the gas-phase protolysis MoO2(NH2)Cl + NH3 → MoO2(NH2)2 + HCl by transition-state theory with Eckart tunneling on PBE0-D3(BJ)//ωB97X-D3(BJ) (remark: the same calculation in ωB97M-V missed its lab check on rates) -> log10 k at 100 °C (high-pressure limit, k in cm³ molecule⁻¹ s⁻¹) -20.5, log10 k at 200 °C (high-pressure limit, k in cm³ molecule⁻¹ s⁻¹) -19.0, log10 k at 300 °C (high-pressure limit, k in cm³ molecule⁻¹ s⁻¹) -18.0, log10 k at 400 °C (high-pressure limit, k in cm³ molecule⁻¹ s⁻¹) -17.2
HfZrO4 [Cmmm], Re on Zr's site, with the pure elements as reservoirs by r2SCAN with HSE06 band edges (remark: not checked against measurements) -> formation energy ΔE_f with the Fermi level at the center of the bandgap 6.98 eV, favored charge state for the Fermi level at the gap center 0.00 e
dissociation of adsorbed CH3CH2I into adsorbed CH2CH2I and H on PF3-precovered Mo(110) (3.6 PF3 per nm²), 1.12 nm² cell by r2SCAN+rVV10//rev-vdW-DF2 (remark: the same calculation in rev-vdW-DF2 missed its lab check on clean surfaces' barriers; any barrier to entering the layer is left out; the saddle is mainly another motion than the bond's breaking; further bonds break past the saddle) -> E_TS relative to the gas-phase reactant -1.62 eV
O_i in a-In-Zn-O (In:Zn = 1:3), at a site where it rests at charge 0 as a peroxide ion, with O bonded to Zn at 1.98 Å, Zn at 2.04 Å, Zn at 2.42 Å, and O bonded to Zn at 1.98 Å, Zn at 2.04 Å, Fermi level at the conduction band minimum, against ½O2 by HISS (remark: a learned potential made the glass; not checked against measurements, and a related check on crystals missed; one site in one model; includes a lasting rearrangement of the glass) -> formation energy at charge -2 -1.23 eV